Within DFT-PBEsol, CCaO3 in Pnma, No. 62 (+1.6% biaxial strain in the (001) plane) (remark: doubtful) is found to have a direction-averaged hole mass mh (harmonic mean) of 2.632 m_e. Within LAK, HfO6Sr2Zr in Pmm2, No. 25 (remark: doubtful: it includes the strain energy of another functional's geometry) is found to have a formation energy from the elements of -3.67 eV atom⁻¹. CdHgS3Zn in P3m1, No. 156 (+2% biaxial strain in the (0001) plane) was studied in Stillinger-Weber (force field), where its cell volume per atom equals 23.6 Å3/atom. CuFI2V in C2/m, No. 12 (at 3 GPa) was studied in DFT-PBEsol (remark: doubtful: differences from other cells or methods may come from unequal k-meshes, smearings or other settings), where its largest atomic spin magnetic moment equals 1.839 μB. Within PET-OMat-S (machine-learned potential), Al2FeLa3O9 in P4/mmm, No. 123 (+2.4% biaxial strain in the (001) plane) is found to have a strain energy Es of 9.738 meV atom⁻¹ and a mean in-plane stress (negative in compression) of 5.197 GPa. Within PET-OMAD-S (machine-learned potential), h-O3W in P6/mmm, No. 191 is found to have a G_Hill of 111.2 GPa, a VRH Young's modulus of 275.7 GPa, an elastic tensor component C11 of 370.6 GPa, an elastic tensor component C12 of 86.04 GPa, an elastic tensor component C13 of 30.89 GPa and an elastic tensor component C33 of 567.8 GPa. Within DFT-PBEsol, In2O3 in Pbcn, No. 60 (-3.6% uniaxial strain along [001]) is found to have an average electron effective mass of 0.14 m_e. Experimentally, unstrained In2O3 (cubic, Ia-3) has an electron mass of 0.3 m_e. Within DFT-r2SCAN, Cd2S3Se3Sn4 in P2/m, No. 10 (remark: doubtful: it includes the strain energy of another functional's geometry) is found to have a formation energy from the elements of -0.47 eV atom⁻¹. Within r2SCAN+D3(BJ), phenacite-type Ge3N4 (+1% biaxial strain in the (0001) plane) is found to have a calculated band gap of 2.51 eV. ScIn2P2Sb in P-6m2 was studied in DFT (LDA), where its cell volume per atom equals 27.8 Å3/atom. Within HSE06@PBE, InAlN2 in Pmn21 is found to have a calculated smallest direct gap of 2.171 eV. When Al0.5In0.5N (alloy, wurtzite, P63mc) is measured, the optical gap is 2.56 eV (film, sputtered on sapphire, degenerate n-type 10^20-10^21 cm-3, Burstein-Moss shifted). Within DFT-r2SCAN, W3GeSi5 in Fmm2 (-2% uniaxial strain along [001]) (remark: doubtful) is found to have an average DOS within approximately ±0.2 eV of the Fermi level of 0.071 states/eV per atom.